Simulation summary

crystal	case	theory	remark	decadic logarithm of the forward rate coefficient in s⁻¹ at 200 °C	decadic logarithm of the forward rate coefficient in s⁻¹ at 300 °C	decadic logarithm of the forward rate coefficient in s⁻¹ at 400 °C
RhF6(ads) → RhF5(ads) + F(ads) on Rh(111) at a F precoverage of 9.9 nm⁻²	1.01 nm² cell	harmonic transition-state theory on optB88-vdW//rev-vdW-DF2	the same calculation in rev-vdW-DF2 missed its lab check on clean surfaces' barriers; may be too fast, as any rise to the separated fragments isn't counted	-0.8	1.6	3.3
*Ir(CH2CHCH2)(CO)3 → *Ir(CH2CHCH)(CO)3 + *H on CH2CHCH2*-precovered Ir(111), 3.1 CH2CHCH2* nm⁻²	1.61 nm² cell	harmonic transition-state theory on RPBE//rev-vdW-DF2	a bond is so stretched that an adsorbate may be little more than its pieces; a ligand is bound by another atom than usual; the barrier may be far too high, as the path may not begin at the reactant's lowest pose; may be too fast, as any rise to the separated fragments isn't counted; the reactant is unbound in this method, so this means little	4.6	6.2	7.3